| formula | space group | case | method | remark | result |
|---|---|---|---|---|---|
| GeSi2O6 | C222, #21 | - | GGA-PBE | doubtful | minimum first-shell distance around Ge 1.759 angstrom; longest center-to-vertex distance in the Ge coordination polyhedron 1.759 angstrom |
| ordered Ge1.5Si1.5N4 | C2, #5 | - | GGA-PBE | - | minimum first-shell distance around Ge 1.847 angstrom; longest center-to-vertex distance in the Ge coordination polyhedron 1.881 angstrom |
| Ge8Si7C | Cm, #8 | - | LDA | - | minimum first-shell distance around Ge 2.034 angstrom; longest center-to-vertex distance in the Ge coordination polyhedron 2.455 angstrom |
| gold copper germanide AuCu3Ge4 | P2/m, #10 | - | GGA-PBEsol | - | minimum first-shell distance around Ge 2.445 angstrom; longest center-to-vertex distance in the Ge coordination polyhedron 2.655 angstrom |
| NiRuGeSi | P21/m, #11 | - | GGA-PBE | - | minimum first-shell distance around Ge 2.438 angstrom; longest center-to-vertex distance in the Ge coordination polyhedron 3.096 angstrom |
| GeSi3O8 | C2/m | - | GGA-PBEsol | - | minimum first-shell distance around Ge 1.861 angstrom; longest center-to-vertex distance in the Ge coordination polyhedron 1.898 angstrom |
| ordered Sn0.5Ge0.5O | - | two-dimensional (2D) nanosheet, εxx = +2.4%, other strain components zero, x ∥ shortest lattice vector | GGA-PBE | doubtful | minimum first-shell distance around Ge 1.939 angstrom |
| NiPt3GeSi3 | Pm, #6 | - | GGA-PBEsol | - | minimum first-shell distance around Ge 2.383 angstrom; longest center-to-vertex distance in the Ge coordination polyhedron 2.780 angstrom |